{"compound": "α-cristobalite SiO2(101) surface with 4.9 single silanol groups per nm²", "system": "band of the O-H stretch of weakly hydrogen-bonded OH bonded to Si (the higher in wavenumber of 2 such; one mode per cell) at the reacting site after the step O-H* + MoCl5 → O-MoCl4* + HCl, 1.6 nm² surface cell", "method": "r2SCAN+rVV10", "remark": "such values missed their lab check in r2SCAN+rVV10; the product may have lower forms", "ν̃_harm [cm-1]": 3731, "harmonic freq. (deuterated, H → D) [cm-1]": 2719}